Simulation summary

| compound | space group | case | method | result |
|---|---|---|---|---|
| monoclinic Ni4 S5 Se1 Sn2 | Cm | - | PBEsol+DMFT | largest lasting moment of a d shell in the paramagnet 0.432 μB; largest instantaneous moment of a d shell 1.136 μB; mass enhancement of the quasiparticles 1.435 |
| AlB2-type VB2 | P6/mmm | - | PBEsol+DMFT | largest lasting moment of a d shell in the paramagnet 0.120 μB; largest instantaneous moment of a d shell 1.762 μB |
| tetragonal Mn2 N1 Ru1 Zn1 | P4/mmm | - | PBEsol+DMFT | largest lasting moment of a d shell in the paramagnet 2.324 μB; largest instantaneous moment of a d shell 2.841 μB |
| CaRhSiN | P4/nmm | (100) surface, 5.8 Å film | PBEsol+DMFT | largest lasting moment of a d shell in the paramagnet 0.015 μB; largest instantaneous moment of a d shell 1.027 μB |
| CoPt2Ni3 | Cm | - | PBEsol+DMFT | largest lasting moment of a d shell in the paramagnet 1.627 μB; largest instantaneous moment of a d shell 1.900 μB; mass enhancement of the quasiparticles 3.264 |
| MnIr5Sn6 | P321 | far pair | PBEsol+DMFT | largest lasting moment of a d shell in the paramagnet 3.416 μB; largest instantaneous moment of a d shell 3.574 μB |
| NiTi2O5 | Cmcm | neutral O vacancy (next to 2 Ni and 2 Ti), 48-atom cell | PBEsol+DMFT | largest lasting moment of a d shell in the paramagnet 1.866 μB; largest instantaneous moment of a d shell 1.917 μB |
| tetragonal Cl1 Ni1 O3 Sr2 | P4/nmm | (100) face, 5.7 Å film | PBEsol+DMFT | largest lasting moment of a d shell in the paramagnet 1.322 μB; largest instantaneous moment of a d shell 1.583 μB; mass enhancement of the quasiparticles 3.024 |